Calculated properties

- zinc blende AlN co-doped with 16.7% Zn and 16.7% Hf on the cation sites, stress-free, one quasi-random Al32Zn8Hf8N48 cell: HSE06 on r2SCAN+rVV10 geometries (remark: not checked against measurements) VBM relative to wurtzite, aligned at the anions -0.38 eV, conduction band minimum relative to that of the wurtzite phase, anion-aligned -0.51 eV
- strained Si(001)-2x1:H (+1.5% in-plane, negative for compression), reaction BH3(g) + H* → BH2* + H2(g) (exchange with a surface group; the two bonds swap partners) at a surface Si atom, 2.44 nm² cell: r2SCAN+rVV10 zero-point vibrational contribution to ΔE_ads in the pre-reaction state 0.12 eV, difference in zero-point energy between the separated products and the separated reactants (products minus reactants) -0.08 eV
- MoOBr2(ads) on O-precovered Mo(110) with an O areal density of 8.0 × 10^14 cm⁻², 1.12 nm² cell: rev-vdW-DF2 Bader charge on the adsorbate (net) -0.94 e, ΔWF on adsorption -0.13 eV, highest-frequency harmonic mode of the adsorbate 710 cm^-1
- adsorption structure of SiH4 on bare, non-hydroxylated m-HfO2(001), coverage 0.95 per nm², intact: r2SCAN+rVV10 (remark: not checked against measurements; the surface is metastable, as it has a lower form; at best metastable, as a reacted form is lower in r2SCAN+rVV10; a bond of the surface opens) adsorption energy (negative if bound) -1.62 eV